We ran r²SCAN on the Σ29 (730)[001] symmetric tilt grain boundary in diamond-cubic Si (remark: from thin grains and few k-points, so it can be tenths of an eV off) and found that its highest filled level measured from the bulk valence band maximum is -0.11 eV and its lowest unoccupied level with respect to the bulk conduction band bottom is 0.11 eV. When the (211) twin boundary in monoclinic HfO2 is calculated with r²SCAN (remark: from thin grains and few k-points, so it can be tenths of an eV off; the two grains' band edges are offset, which narrows the gap; may depend on the cell's size), the highest filled level measured from the bulk valence band maximum is 0.19 eV and the lowest unoccupied level with respect to the bulk conduction band bottom is 0.10 eV. We ran r²SCAN on the Σ = 3 [1-10] (55-7)//(-1-13) asymmetrical tilt boundary in NaCl-type MgO (remark: from thin grains and few k-points, so it can be tenths of an eV off; the two grains' band edges are offset, which narrows the gap) and found that its highest filled level measured from the bulk valence band maximum is 0.31 eV and its lowest unoccupied level with respect to the bulk conduction band bottom is -1.48 eV.